compound	space group	case	functional	result
Mo8Ru	I4/mmm	(110) surface, 6.6 Å film	r²SCAN	E_surf 3.2 J m-2
UYO4	I41/amd, no. 141	W substitutional on U (W_U), sublattice concentration 1/4	r²SCAN	total spin magnetic moment of the cell 4 μ_B; maximum atom-resolved spin moment 1.028 μ_B